DFT results

At the HSE06 level, Cu$_2$CdGeS$_2$Se$_2$ (Fmm2) (ε$_{biax}$ = -1.2% in the (001) plane) shows a longest distance from S to its first shell of neighbours of 2.561 Å and a strain normal to the (001) plane of 1.533 %.